Calculated properties

| formula | symmetry | theory | net magnetization [μB/atom] |
|---|---|---|---|
| Ni2Pd | Pnma, orthorhombic | DFT-r2SCAN | 0.6 |